According to r2SCAN ΔSCF on r2SCAN+rVV10 geometries, an N atom (in C8H25N4Sn; bonded to 2 C and Sn; accepting an H bond from O) of reacted Sn(NMe2)4 (turned into C8H25N4Sn (with H from the slab, on Hf and O)) on hydroxylated monoclinic HfO2(001), with 7.6 bridging OH per nm² (coverage 0.95 per nm²) (remark: not checked against measurements; other products may be lower) has a ΔE<sub>B</sub>(N 1s) vs. gas-phase Sn[N(CH3)2]4 (N bonded to 2 C and Sn) of -0.07 eV, a N 1s core-level shift in the initial-state approximation, referenced to N bonded to 2 C and Sn in gaseous tetrakis(dimethylamino)tin of 0.87 eV and a final-state (screening) part of the N 1s shift relative to N bonded to 2 C and Sn in gaseous Sn(NMe2)4 of -0.94 eV. At the HSE06 on r2SCAN geometries level, Si3Ge (P-4m2) with In on 3.12% of the Ge sites (3.8×10²⁰ cm⁻³) (ordered alloy, periodic array of neutral dopants, at the undoped r2SCAN lattice, no spin-orbit coupling) (remark: this method missed its lab check) shows an optical effective mass of the undoped host at the same hole concentration in the rigid-band approximation of 0.331 m_e and an unscreened intraband plasma energy ħω_p of the dopant-free host with the Fermi level rigidly shifted to the same hole density of 1.25 eV. According to DFT-PBEsol, single-layer NbOI<sub>2</sub>-type NbOClBr in which Cl and Br occupy alternate bridge sites and each short metal pair straddles a bridging Cl (energy-minimized from a polar starting model) (remark: not checked against measurements) has a VBM energy with the top-side vacuum level set to zero of -5.884 eV and a conduction band minimum relative to the top vacuum level of -5.102 eV. At the ωB97M-V//ωB97X-D3(BJ) level, gaseous Ni(HCOO)(acac) (acac: acetylacetonate) (remark: a ground state's spin is unsure) shows a ground-state spin multiplicity of 3. At the optB88-vdW//rev-vdW-DF2 level, Al(C2H5)3 adsorbed on Al-terminated RuAl(100) precovered with 2.5 Me-amd per nm² (1.61 nm² cell, Me-amd: N,N'-dimethylacetamidinate) (remark: the same calculation in rev-vdW-DF2 missed its lab check on clean surfaces; the clean surface's cell may differ in width) shows a weakening of adsorption relative to the clean surface (positive if weaker) of 0.58 eV. According to rev-vdW-DF2, Al(CH3CH(CH2)CH3) adsorbed on Al-terminated NiAl(100) has a minimum Al-Al bond length between adsorbate and surface of 2.68 Å, a d(Al–C) in the adsorbate of 2.00 Å and a longest C–C bond in the adsorbed species of 1.54 Å. According to RPBE//rev-vdW-DF2, the reaction Zr(CH3)Cp2* → ZrCp2* + CH3* on Al-terminated D023-ZrAl3(110) has a forward barrier E<sub>a</sub>,fwd, referenced to the adsorbed reactant of 0.44 eV. According to r2SCAN ΔSCF on r2SCAN+rVV10 geometries, an F atom (bonded to Si of the surface) of reacted ClF3 (split into ClF2HO (with OH from the slab, with no bond to the surface) and F (on Si)) on silanol-terminated SiO<sub>2</sub> (α-cristobalite, (101) face) with 4.9 single ≡Si–OH sites per nm² (θ = 0.61 nm⁻²) (remark: not checked against measurements; other products may be lower) has a core-level F 1s binding-energy shift relative to F bonded to Cl in gaseous ClF<sub>3</sub>, a mean over 3 such atoms of -0.63 eV, an initial-state term of the F 1s core-level binding-energy shift relative to F with an Cl neighbour in gaseous ClF<sub>3</sub>, averaged over 3 such atoms of -0.78 eV and a screening-induced part of the F 1s core-level shift relative to the average of 3 F atoms bonded to Cl in free ClF<sub>3</sub> molecules of 0.15 eV. At the r2SCAN+rVV10 on rescaled rev-vdW-DF2 geometries level, one palladium atom incorporated on the aluminum sublattice of IrAl at 4.4 Å below the Al/Ir-terminated (110) face (remark: the same calculation in rev-vdW-DF2 missed its lab check on pure metals) shows a ΔE<sub>sub</sub> (Pd from Pd(s), Al to Al(s)) of 3.46 eV. According to DFT-PBEsol, the band of the Ge-N stretch of N bonded to two C and Ge (mixed with the symmetric N-C stretch of CH3 bonded to N; one mode per cell) at the reacting site after the step Ge-H* + SiMe3(NMe2) → Ge-NMe2* + SiHMe3 on H-terminated Ge(100)-(2×1) (one H per dimer atom) (cell covering 1.3 square nanometres) (remark: the product may have lower forms) has a bond length averaged over the stretching bonds of 1.858 Å. According to LAK on r2SCAN geometries, a Zn atom (bonded to 4 O; 3.86 Å from the defect) at an O vacancy (charge +2; the missing O was bonded to 2 In and 2 Zn; nearest metals Zn at 2.2 Å, In at 2.2 Å, Zn at 2.6 Å, In at 2.6 Å and Ga at 3.3 Å) in a-InGaZnO (In:Ga:Zn = 5:1:6) (remark: such values missed their lab check; a learned potential made the glass) has a C_Q(⁶⁷Zn) of 15.7 MHz. According to r2SCAN+rVV10, wurtzite Al0.75Sc0.25N with Ca on 8.33% of the cation sites and Hf on 8.33% of the cation sites (stress-free, one quasi-random Al28Sc12Hf4Ca4N48 cell, uniform polarization reversal through the layered hexagonal structure) has a mean anion travel with respect to the cation sublattice of 1.005 Å and a path-averaged dynamical charge of the anion of -3.05 e.